{"compound": "InGeTe3", "space_group": "R-3", "system": "2D slab, 2L", "method": "HSE06+D3", "calculated direct gap E_g,dir [eV]": 1.468, "orientationally averaged effective hole mass (harmonic average) [mₑ]": 0.274}
{"compound": "K2NaGaAs2", "system": "(010) thin film, roughly 7 angstroms thick", "method": "HISS", "calculated direct gap E_g,dir [eV]": 1.445}
{"compound": "LiSrBi", "space_group": "Pnma", "method": "HSEsol", "calculated direct gap E_g,dir [eV]": 1.056}
{"compound": "KSnFBr2", "space_group": "P2_1/m", "method": "HSE06+D3", "calculated direct gap E_g,dir [eV]": 3.849}
{"compound": "CdZn2Te3", "space_group": "Cmc2_1", "system": "(100) face, 6.6 Å slab", "method": "HSEsol", "calculated direct gap E_g,dir [eV]": 2.966}
{"compound": "Bi2Ti2O7", "space_group": "C2/m", "system": "(110) face, 11.2 Å slab", "method": "HSE06", "calculated direct gap E_g,dir [eV]": 3.796, "experiment": "bulk Bi2Ti2O7 (pyrochlore, Fd-3m): band gap = 2.8 eV (approximate)"}
{"compound": "K2Hg2AsSb", "space_group": "P3m1", "system": "(11-20) face, 4.7 Å slab", "method": "HSE06", "calculated direct gap E_g,dir [eV]": 1.543}
{"compound": "Sn3S4Se2", "space_group": "R3", "system": "sheet, 1 layer", "method": "HSE06+D3", "calculated direct gap E_g,dir [eV]": 2.417}